DFT results

| formula | space group | case | theory | remark | energy of substitution [eV] |
|---|---|---|---|---|---|
| CaSc2Zn9 | C2/m | Al substituting for Zn (site 2 of 3), 1 in 27 | r2SCAN+SOC | doubtful: it includes the strain energy of another functional's geometry | 0.00 |
| PtPdTe3S | - | Au atom occupying a Pt lattice site (Au_Pt) in a sheet, site fraction 1/4 | vdW-DF-cx | doubtful: it includes the strain energy of another functional's geometry | 1.10 |
| YMn6Sn6 (Y166) | P6/mmm | Ti atom occupying a Mn lattice site (Ti_Mn), site fraction 1/18 | MACE-MPA-0 (machine-learned potential) | - | -0.63 |
| SnSSe | F-43m | Cl atom occupying a S lattice site (Cl_S), site fraction 1/16 | HSE | doubtful: it includes the strain energy of another functional's geometry | -0.31 |
| 2H epsilon-gallium selenide | - | Au atom occupying a Se lattice site (Au_Se) (site 2 of 2), site fraction 1/16 | rVV10 | doubtful | 1.98 |
| CsCl-type CoGa | - | Sn atom occupying a Co lattice site (Sn_Co), site fraction 1/16 | PET-OMat-S (machine-learned potential) | - | 3.52 |
| SnGe11 | R3 | As atom occupying a Ge lattice site (As_Ge) (site 2 of 7), site fraction 1/44 | N12 | doubtful: it includes the strain energy of another functional's geometry | 0.43 |
| MnCO3 (manganese carbonate) | P2/c | Sn atom occupying a C lattice site (Sn_C), site fraction 1/6 | GGA-PBEsol | not the ground state | 1.32 |
| TiMoCu | P4/nmm | Ta substituting for Ti, 1 in 8 | GGA-PBEsol | - | 0.49 |
| InGa2TeSe2 | P3m1 | S atom occupying a Te lattice site (S_Te) (site 2 of 2), site fraction 1/8 | TM | doubtful: it includes the strain energy of another functional's geometry | -0.64 |
| Sc2Se | P63/mmc | Cl atom occupying a Se lattice site (Cl_Se), site fraction 1/8 | MS0 | - | 0.27 |
| HfWSi | Pnma | Bi atom occupying a Si lattice site (Bi_Si), site fraction 1/8 | r²SCAN | - | 3.90 |
| BaIr2BP | I4mm | Ga substituting for B, 1 in 5 | vdW-DF-C09 | doubtful: it includes the strain energy of another functional's geometry | -0.09 |
| D019 MoCo3 | - | Sb atom occupying a Mo lattice site (Sb_Mo), site fraction 1/6 | PET-OMat-S (machine-learned potential) | - | 0.72 |
| Cu2ZnSiSe2Te2 | C2 | Sb atom occupying a Te lattice site (Sb_Te), site fraction 1/12 | GGA-PBEsol | - | 0.88 |
| GeSi6C | Amm2 | Bi atom occupying a Ge lattice site (Bi_Ge), site fraction 1/4 | r²SCAN | - | 1.86 |